DFT results

| compound | symmetry | functional | result |
|---|---|---|---|
| V5S9 | C2/m | DFT-r2SCAN | weighted surface energy of the Wulff shape 0.29 J/m^2; relative area of the most exposed facet family in the Wulff construction 46 %; flatness of the equilibrium crystal habit 2.19; elongation of the equilibrium crystal shape 1.35; particle sphericity from the Wulff construction 0.77; 5 nm particle formation energy -1.033 eV per atom |
| C15 HfW2 | Fd-3m | DFT-r2SCAN | weighted surface energy of the Wulff shape 3.27 J/m^2; flatness of the equilibrium crystal habit 1; elongation of the equilibrium crystal shape 1; particle sphericity from the Wulff construction 0.98; 5 nm particle formation energy 0.291 eV per atom |